DFT results

| Formula | Symmetry | Case | Functional | Result |
|---|---|---|---|---|
| IrTi<sub>2</sub> | I4/mmm, #139 | - | DFT-r2SCAN | density of states within about 0.2 eV of the Fermi energy 0.388 states/eV per atom; avg. Fermi velocity v<sub>F</sub> 4.753 10⁵ m/s; directionally averaged bare plasma frequency 4.002 eV; bare in-plane plasma frequency ω<sub>p</sub>,ab 4.349 eV; Drude plasma frequency for light polarized along c 3.196 eV; orientationally averaged ρλ figure of merit 15.19 10⁻¹⁶ Ω m² |
| Cu<sub>8</sub>Ag | I4/mmm, #139 | - | DFT-HSE06 | density of states within about 0.2 eV of the Fermi energy 0.236 states/eV per atom |
| Ti2IrAl5 | C222 | - | DFT-r2SCAN | density of states within about 0.2 eV of the Fermi energy 0.469 states/eV per atom |
| Mn<sub>2</sub>Ge | P6<sub>3</sub>/mmc, #194 | - | PBEsol+SOC | density of states within about 0.2 eV of the Fermi energy 0.918 states/eV per atom; maximum local spin moment 2.699 μB; highest atom-resolved orbital moment m<sub>L</sub> in absolute value 0.021 μB |
| Al<sub>3</sub>Cu<sub>4</sub>Ti | P4/mmm, #123 | - | DFT (LDA) | density of states within about 0.2 eV of the Fermi energy 0.336 states/eV per atom |
| Nb<sub>4</sub>CP<sub>2</sub>N | P-3m1, #164 | - | rev-vdW-DF2 | density of states within about 0.2 eV of the Fermi energy 0.449 states/eV per atom |
| ZnIrBa<sub>2</sub>N | P4/mmm, #123 | - | DFT-PBEsol | density of states within about 0.2 eV of the Fermi energy 0.458 states/eV per atom; Voigt–Reuss–Hill shear modulus 31.00 GPa; VRH Young's modulus 80.46 GPa; C<sub>11</sub> 100.9 GPa; C<sub>12</sub> 18.40 GPa; C<sub>13</sub> 31.11 GPa |
| WTa<sub>3</sub> | Cmcm, #63 | - | DFT-PBEsol | density of states within about 0.2 eV of the Fermi energy 0.999 states/eV per atom |
| RhIrBaO<sub>6</sub> | P312, #149 | uniaxial strain ε = -1% along [0001] | DFT-PBEsol | density of states within about 0.2 eV of the Fermi energy 0.653 states/eV per atom; strain energy E<sub>s</sub> 0.349 meV/atom; σ (uniaxial, tension positive) -0.752 GPa |
| GaW<sub>2</sub>P | P4mm, #99 | at the lattice parameters of W<sub>2</sub>SiP | HSEsol | density of states within about 0.2 eV of the Fermi energy 0.210 states/eV per atom; avg. Fermi velocity v<sub>F</sub> 3.928 10⁵ m/s |
| ZnSrLiF<sub>6</sub> | P312, #149 | - | DFT-HSE06 | density of states within about 0.2 eV of the Fermi energy 0.916 states/eV per atom |
| SnInCu | F-43m, #216 | - | r2SCAN+D3(BJ)-ATM | density of states within about 0.2 eV of the Fermi energy 0.338 states/eV per atom; avg. Fermi velocity v<sub>F</sub> 11.62 10⁵ m/s |